We ran DFT (PBE) on In2PN [P-4m2] and found that its min. optical phonon freq. at Γ (imag. as negative) is 84.68 cm⁻¹.
When Ti2MoHfO8 [Cmm2] is calculated with SevenNet-0 (machine-learned potential), the min. optical phonon freq. at Γ (imag. as negative) is -231.4 cm⁻¹.
When Ga3YTe4 [I422] is calculated with SevenNet-0 (machine-learned potential), the min. optical phonon freq. at Γ (imag. as negative) is -48.72 cm⁻¹.
We ran DFT (PBEsol) on zinc blende cadmium(II) oxide (-1.5% biaxial strain in the (001) plane) and found that its min. optical phonon freq. at Γ (imag. as negative) is 331.9 cm⁻¹.
When CdPbSe2 [P3m1] (on the lattice of CdHgSe2) is calculated with PET-OMat-S (machine-learned potential), the min. optical phonon freq. at Γ (imag. as negative) is -25.46 cm⁻¹.
When Cd4Se3Te [P3m1] (-1.5% uniaxial strain along [0001]) is calculated with bond-order (force field), the min. optical phonon freq. at Γ (imag. as negative) is 37.91 cm⁻¹.
We ran PET-OMAD-S+D3(BJ) (machine-learned potential) on TeCrO6 [Pm] and found that its min. optical phonon freq. at Γ (imag. as negative) is 69.59 cm⁻¹.
We ran SevenNet-0 (machine-learned potential) on AlCu [P4/mmm] (remark: doubtful: it relaxed to a cell whose proportions differ from the given one's by over 8%) and found that its min. optical phonon freq. at Γ (imag. as negative) is 211.1 cm⁻¹.
We ran MS2 on a sheet of BiInPBr and found that its min. optical phonon freq. at Γ (imag. as negative) is 59.80 cm⁻¹.
When ZnCdMg2O4 [P4mm] (-0.8% uniaxial strain along [110]) is calculated with DFT (PBEsol), the min. optical phonon freq. at Γ (imag. as negative) is 90.34 cm⁻¹.
When wurtzite CdSe [P63mc] is calculated with DFT (PBEsol), the min. optical phonon freq. at Γ (imag. as negative) is 33.03 cm⁻¹.
When SnInScSiO7 [P1] is calculated with MACE-MPA-0 (machine-learned potential), the min. optical phonon freq. at Γ (imag. as negative) is 81.30 cm⁻¹.
We ran DFT (PBE) on SnSi3Ge4 [P-43m] (+2% biaxial strain in the (001) plane, other dimensions held) and found that its min. optical phonon freq. at Γ (imag. as negative) is 75.91 cm⁻¹.
When LiAgCl2 [R-3m] (+0.5% uniaxial strain along [0001]) is calculated with DFT (PBEsol), the min. optical phonon freq. at Γ (imag. as negative) is 83.82 cm⁻¹.
When Pb2MgSSe2 [Immm] is calculated with MACE-MPA-0 (machine-learned potential), the min. optical phonon freq. at Γ (imag. as negative) is -149.4 cm⁻¹.
When VInNAs [P3m1] is calculated with PET-OMat-S (machine-learned potential), the min. optical phonon freq. at Γ (imag. as negative) is -48.82 cm⁻¹.